ordered Zr0.5Ti0.5VSi2 (Pmmm, orthorhombic); PET-MAD-S 1.6 (machine-learned potential); heat of formation -0.35 eV per atom
ordered TaS0.75Se1.25 (Pm, monoclinic); PBE+D3(BJ); heat of formation -0.95 eV per atom
PtTe2 (P-3m1); DFT-PBE (remark: doubtful: it includes the strain energy of another functional's geometry); heat of formation -0.38 eV per atom [experimental value: formation enthalpy -14 kcal/mol (298 K)]
InScYN3 (I4mm, tetragonal); DFT-PBE; heat of formation -1.06 eV per atom
TaVRu2 (P4/mmm); DFT-r2SCAN (remark: doubtful: it includes the strain energy of another functional's geometry); heat of formation -0.31 eV per atom
TaAl (P-6m2); DFT (LDA); heat of formation -0.17 eV per atom [experimental value: TaAl (phase not stated): formation enthalpy -19.2 kcal/mol, or -0.416 eV/atom (298 K)]
hexagonal ZnLiSb; PET-OMAD-S (machine-learned potential); heat of formation -0.38 eV per atom
Al3NAsSb (P3m1); DFT (LDA); heat of formation -0.31 eV per atom